Computed values

Within r2SCAN, cubic W3Ta5 (Im-3m, no. 229) (remark: doubtful) is found to have a ΔH_mix from the Im-3m end members W and Ta of -67.40 meV per atom.